Simulation summary

An O atom (bonded to 2 In and 2 Zn; to 2 In and 1 Zn without the defect; 3.38 Å from the defect) at an O vacancy (charge 0; the missing O was bonded to 1 In, 1 Ga and 2 Zn; nearest metals In at 1.6 Å, Zn at 1.8 Å, Ga at 2.3 Å, Zn at 2.8 Å and Ga at 3.4 Å) in amorphous InGaZnO₄ generated with a cooling rate of 270 K/ps was studied in r2SCAN meta-GGA (remark: not checked against measurements; a learned potential made the glass; with the core hole its sign may differ), where its initial-state O 1s core-level binding energy shift relative to the O average in the defect-free film equals 0.20 eV and its O 1s binding energy shift without final-state effects, relative to the same atom in the absence of the defect equals 0.29 eV.